Calculated properties

1. Ag6 Cl1 Lu1 O8 (Fm-3m): r2SCAN meta-GGA mean Bader charge on silver atoms 1.05 e, mean Bader charge on lutetium atoms 2.27 e, mean Bader charge on chlorine atoms -0.76 e, mean Bader charge on oxygen atoms -0.97 e
2. Cu1 Ti1 Zr2 (P4/mmm): r2SCAN meta-GGA mean Bader charge on zirconium atoms 0.39 e, mean Bader charge on titanium atoms 0.36 e, mean Bader charge on copper atoms -1.15 e
3. Ba2Zn3In4Al (P-4m2): r2SCAN meta-GGA mean Bader charge on barium atoms 1.22 e, mean Bader charge on zinc atoms -0.32 e, mean Bader charge on indium atoms -0.47 e, mean Bader charge on aluminum atoms 0.40 e
4. Al1 Hf4 Pd15 (P4/mmm): r2SCAN meta-GGA mean Bader charge on hafnium atoms 1.84 e, mean Bader charge on palladium atoms -0.60 e, mean Bader charge on aluminum atoms 1.59 e
5. Cu1 Pt1 Rb1 Se3 (P2₁/m): r2SCAN+rVV10 mean Bader charge on rubidium atoms 0.79 e, mean Bader charge on copper atoms 0.35 e, mean Bader charge on platinum atoms 0.21 e, mean Bader charge on selenium atoms -0.45 e
6. filled skutterudite YbCo₄P₁₂: r2SCAN meta-GGA mean Bader charge on ytterbium atoms 1.49 e, mean Bader charge on cobalt atoms 0.16 e, mean Bader charge on phosphorus atoms -0.18 e
7. Cs1 K2 O1 (P-1): r2SCAN+rVV10 mean Bader charge on cesium atoms 0.55 e, mean Bader charge on potassium atoms 0.64 e, mean Bader charge on oxygen atoms -1.49 e
8. Cu1 F1 O2 (Pmn2₁): r2SCAN meta-GGA mean Bader charge on copper atoms 1.32 e, mean Bader charge on oxygen atoms -0.30 e, mean Bader charge on fluorine atoms -0.72 e